optPBE-vdW run on intermetallic NiCu4 in I4/m, +2.4% biaxial strain in (001), no Poisson relaxation finished: computed E_gap = 0.00 eV [measured: unstrained Cu0.8Ni0.2 (alloy): band gap 0 eV (metallic, no gap)]
evGW0@PBEsol run on scandium indium nitride (Sc2InN3) in P-3m1, +1% axial strain in the [0001] direction finished: computed E_gap = 2.22 eV
TM run on ordered Cs2Se0.5S2.5 in Cm, lattice fixed to that of Fr4SeS5 finished: computed E_gap = 1.44 eV
MS1 run on AuS in C2/m, -0.75% biaxial strain in the (100) plane finished: computed E_gap = 0.95 eV
TPSS run on cubic Na3Sb in Fm-3m finished: computed E_gap = 0.65 eV [measured: Na3Sb (hexagonal, P63/mmc): band gap 1.1 eV (n-type photocathode)]
PBE0 run on strontium silver phosphide (SrAgP) in P6_3/mmc finished: computed E_gap = 1.50 eV
HSEsol+SOC run on gallium bismuth arsenide (Ga4Bi3As) in R3m finished: computed E_gap = 0.00 eV
HSE06+D3(BJ) run on ordered Hf0.5Zr0.5SeTe in Cm, +3% biaxial strain in (100), no Poisson relaxation finished: computed E_gap = 0.37 eV
HSE06 run on SnAgBaNaS4 in I-4 finished: computed E_gap = 2.29 eV
PBEsol+SOC run on ordered Ga0.5Al0.5N in P4/mmm finished: computed E_gap = 1.08 eV
PBEsol run on CdPb2S2Se in Cm finished: computed E_gap = 0.47 eV
PBEsol0 run on ordered AgScS1.5Se0.5 in C2, biaxially strained by -1% in the (001) plane finished: computed E_gap = 3.31 eV
HSE06 run on ordered Zn0.4Cd0.6Se0.4Te0.6 in Imm2, under an applied pressure of 2 GPa finished: computed E_gap = 1.60 eV
HSEsol run on zirconium vanadium carbide (Zr5VC6) in P-3m1, lattice fixed to that of Ta5VC6 finished: computed E_gap = 0.00 eV
optB88-vdW run on AuCu2In in I-4m2 finished: computed E_gap = 0.00 eV
HSE06 run on potassium gold hydride (K2AuH5) in I4mm finished: computed E_gap = 2.55 eV
HSE06+D3 run on GaAgP2Se5S in P1 finished: computed E_gap = 1.63 eV
WC run on intermetallic AgCu2Al2 in P3m1 finished: computed E_gap = 0.00 eV
PBEsol+D3 run on AuGeAs in R3m, lattice fixed to that of AuSiAs finished: computed E_gap = 0.00 eV
HSE06 run on InAs in P42/mnm finished: computed E_gap = 0.55 eV [measured: InAs (F-43m): band gap 0.35 eV (298 K)]
PBEsol run on AlGaHgS3Se in P1, -3% biaxial strain in (010), no Poisson relaxation finished: computed E_gap = 1.58 eV
HSE03+SOC run on intermetallic Ta9Sn2Pb in C2/m, biaxially strained by -2.4% in the (100) plane finished: computed E_gap = 0.00 eV
DD-PBE0 run on NbTaSrBa3O9 in P3m1 finished: computed E_gap = 5.29 eV
AM05 run on ordered Si0.5Ge0.125Sn0.375 in P2, +2.4% axial strain in the [001] direction finished: computed E_gap = 0.00 eV